BEEF-vdW run on SrCaLi2Sn2 in P-3m1 finished: formation energy = -0.5 eV/atom
PET-OMAD-S (machine-learned potential) run on Hf₃BC₃ in P4/mmm, #123 finished: formation energy = -0.8 eV/atom
PET-OMat-S (machine-learned potential) run on Y₄ZnAl₃ in P4/mmm, #123 finished: formation energy = -0.4 eV/atom
DFT (r2SCAN) run on YCu3Si2 in Cmmm finished: formation energy = -0.4 eV/atom
DFT (r2SCAN) run on NaTlCdS2 in C2/m finished: formation energy = -0.8 eV/atom
DFT (r2SCAN) run on ordered GaP₀.₂₅As₀.₅Sb₀.₂₅ in R3m, #160 finished: formation energy = -0.4 eV/atom
DFT (LDA) run on ordered Ta₁.₅Nb₀.₅W₃Co in Immm, #71 (remark: doubtful: it includes the strain energy of another functional's geometry) finished: formation energy = 0.1 eV/atom
DFT (PBEsol) run on Na₂CuGaF₆ in C2/m, #12 finished: formation energy = -2.3 eV/atom
DFT (PBEsol) run on Ca₂FeH₆ (calcium iron hydride) in Fm3̄m, #225 finished: formation energy = -0.6 eV/atom
hybrid DFT (HSE06) run on Ge₃C in P4̄m2, #115 (remark: doubtful: it includes the strain energy of another functional's geometry) finished: formation energy = 0.6 eV/atom
mBEEF run on ScHfIrRh in F4̄3m, #216 finished: formation energy = -1.1 eV/atom
TM run on Y2PtAg in P4/mmm finished: formation energy = -0.7 eV/atom
DFT (r2SCAN) run on K₃InBr₄ in I4/mmm, #139 finished: formation energy = -1.8 eV/atom
hybrid DFT (HSE06) run on RhAg5 in P4/mmm finished: formation energy = 0.1 eV/atom
DFT (PBEsol) run on LiRbKSb in F4̄3m, #216 finished: formation energy = -0.2 eV/atom
DFT (PBEsol) run on AgIn₂ in R3̄m, #166 finished: formation energy = 0.1 eV/atom
MACE-MPA-0 (machine-learned potential) run on SnGe₄Si in P3m1, #156 finished: formation energy = 0.1 eV/atom
r2SCAN+D3(BJ) run on CeNI in P4/nmm, #129 finished: formation energy = -1.9 eV/atom
DFT (LDA) run on Cd₅ZnTe₄Se₂ in Cm, #8 (remark: doubtful: it includes the strain energy of another functional's geometry) finished: formation energy = -0.4 eV/atom
DFT (PBEsol) run on ZnFeP₂O₇ in P1, #1 finished: formation energy = -1.9 eV/atom
DFT (r2SCAN) run on YLuV₂O₈ in I4̄, #82 finished: formation energy = -3.3 eV/atom
PET-OMAD-S (machine-learned potential) run on Nb₄VZn in Amm2, #38 finished: formation energy = 0.0 eV/atom
PBEsol+D3(BJ) run on MgZn₅Te₆ in Pmm2, #25 (remark: doubtful: it includes the strain energy of another functional's geometry) finished: formation energy = -0.4 eV/atom
PET-OMAD-S (machine-learned potential) run on LaSc₂Ga₂N₅ in R3̄m, #166 finished: formation energy = -1.0 eV/atom